Simulation summary

RPBE//rev-vdW-DF2 run on O₂ adsorbate on Ru(101̄5) with a preadsorbed Me-amd density of 2.4 nm⁻², 1.69 nm² cell, Me-amd: N,N'-dimethylacetamidinate (remark: the same calculation in rev-vdW-DF2 missed its lab check on clean surfaces; an adsorbed state may be short-lived; it may split as it lands) finished: adsorbate binding energy (negative = attractive) = -0.79 eV